According to DFT-r2SCAN, V_O near the a-HfO₂/a-SiO₂ interface, model 2 (5.4 Å into the amorphous HfO2 from interface 1, total charge 0, reaction: among the atoms of the O vacancy + H2, a step that breaks Hf-H, Hf-H, Hf-H and Hf-O and forms Hf-H, Hf-H, Hf-O, Hf-H and Hf-O) (remark: one path at one site in one model; not checked against measurements) has a relative energy of the initial state (zero: separated neutral site and H₂ gas molecule) of -1.56 eV and an EFS − E(site⁰) − E(H₂, gas) of -1.58 eV.